Calculated properties

V4Mo3Al [P4/mmm, no. 123] by DFT (r2SCAN) -> reflectance at 450 nm 58 %, reflectance at 550 nm 57 %, reflectance at 633 nm 62 %, reflectance at 650 nm 63 %
Mn2Al5 [C2/m, no. 12] by DFT (r2SCAN) -> C11 154 GPa, C12 57.0 GPa, C13 37.9 GPa, C22 177 GPa, C23 40.8 GPa, C33 214 GPa
Mg3CrPt12 [P4/mmm, no. 123] by DFT (r2SCAN) -> Cr 3d contribution to N(E_F) in states per eV per Cr atom 1.34, Pt 5d contribution to N(E_F) in states per eV per Pt atom 0.89
IrCuGaAl [Cmme, no. 67] by DFT (r2SCAN) -> reflectance at 450 nm 49 %, reflectance at 550 nm 49 %, reflectance at 633 nm 55 %, reflectance at 650 nm 56 %
Cs2AgCl2F2 [Cmce, no. 64] by r2SCAN+rVV10 -> magnetic moment at the Ag site 0.47 μB, magnetic moment at the Cl site 0.11 μB, magnetic moment at the F site 0.12 μB
CaMgSi2 [Pnma, no. 62] by DFT (r2SCAN) -> unscreened Drude plasma energy 2.19 eV, lowest-energy plasmon 14.05 eV, total solar absorptance of an opaque surface 53 %, T_vis of a 10 nm film 32 %, energy width ΔE of the hyperbolic window 0.00 eV, interband ε_2 averaged over 800–2500 nm 23
Ca2YAu6 [C2/m] by DFT (r2SCAN) (remark: elastically unstable) -> C46 4.2 GPa
Sc3PTe2 [C2/c] by DFT (r2SCAN) -> phosphorus electric field gradient (V_zz) -1.19 ×10²¹ V/m², EFG asymmetry parameter η at the P site 0.25
OsPS [P21/c, no. 14] by r2SCAN shifted to the HSE06 gap -> calculated absorption threshold measured from the band-gap energy 0.39 eV, direct absorption edge (α = 10 μm⁻¹) 2.17 eV, direct contribution to the absorption coefficient at 589 nm 6.1 per μm, theoretical maximum power conversion efficiency of a 0.5 μm thick solar cell from direct absorption 16.7 %
BaHf2F11 [Ibam, no. 72] by hybrid DFT (HSE06) -> calculated band gap in one spin channel 9.34 eV
Sr2Pd3AuSi4 [P-4m2, no. 115] by DFT (r2SCAN) -> abs. cross section per particle volume (small sphere in water, 400–700 nm) 30 μm²/μm³, abs. cross section per particle volume (small sphere in water, 700–1350 nm) 6.7 μm²/μm³
Au5Zn3 [Immm] by DFT (r2SCAN) -> unscreened Drude plasma energy 8.04 eV, minimum unscreened plasma energy over polarizations 7.67 eV, −ε_1/ε_2 at 633 nm 1.7, total solar absorptance of an opaque surface 19 %, T_vis of a 10 nm film 37 %, energy width ΔE of the hyperbolic window 0.00 eV
NiCuAuZn [Pmmm] by DFT (r2SCAN) -> absorptive part of the interband relative permittivity at 3 eV 11, absorptive part of the interband relative permittivity at 5 eV 6.0
TlCaErBr6 [P-31c] by r2SCAN+rVV10 -> nearest-neighbour Er–Br distance 2.77 Å, nearest-neighbour Ca–Br distance 2.88 Å, nearest-neighbour Tl–Br distance 3.27 Å
Pu(TeO3)2 [P21/c, no. 14] by DFT (r2SCAN) -> effective mass of electrons 35.00 mₑ
Mg3In [I4/mmm, no. 139] by DFT (r2SCAN) (remark: metallic, and in good metals electrons carry most of the heat) -> bulk modulus divided by modulus of rigidity 2.11, longitudinal sound velocity 4.55 km s⁻¹, transverse speed of sound 2.45 km s⁻¹, v_m 2.74 km s⁻¹, Debye temp. 289 K, lower limit of lattice thermal conductivity 0.66 W/(m K)
Ba3InBi3 [P63/m, no. 176] by r2SCAN+rVV10 shifted to the HSE06 gap -> calculated absorption threshold measured from the band-gap energy 0.40 eV, direct absorption edge (α = 10 μm⁻¹) 1.55 eV, direct contribution to the absorption coefficient at 589 nm 20 per μm, theoretical maximum power conversion efficiency of a 0.5 μm thick solar cell from direct absorption 21.1 %
RbMgAuSe2 [Cmme] by r2SCAN+rVV10 -> C11 44.1 GPa, C12 9.1 GPa, C13 16.7 GPa, C22 48.6 GPa, C23 23.9 GPa, C33 37.5 GPa
MgAg3 [I4/mmm] by DFT (r2SCAN) -> unscreened Drude plasma energy 8.85 eV, minimum unscreened plasma energy over polarizations 8.76 eV, lowest-energy plasmon 7.26 eV, −ε_1/ε_2 at 633 nm 9.3, total solar absorptance of an opaque surface 12 %, T_vis of a 10 nm film 60 %
Ca6Mg3In [P21/m, no. 11] by DFT (r2SCAN) -> indium electric field gradient (V_zz) 5.02 ×10²¹ V/m², EFG asymmetry parameter η at the In site 0.86, unsigned quadrupole coupling constant (QCC) of In 93.7 MHz, max. NQR freq. (In) 14.6 MHz
K3AgMg2Cl9 [C2/m] by r2SCAN+rVV10 -> energy offset ΔE to the next same-spin valence band 0.00 eV
TcOF2 [Pnna, no. 52] by hybrid DFT (HSE06) -> calculated band gap 2.56 eV
MnGe3Br8 [R-3m, no. 166] by r2SCAN+U+rVV10 -> effective mass of electrons 0.48 mₑ
Sc2AgAu4Al [R-3m, no. 166] by DFT (r2SCAN) -> aluminum electric field gradient (V_zz) -0.58 ×10²¹ V/m², EFG asymmetry parameter η at the Al site 0.00, unsigned quadrupole coupling constant (QCC) of Al 2.07 MHz, max. NQR freq. (Al) 0.620 MHz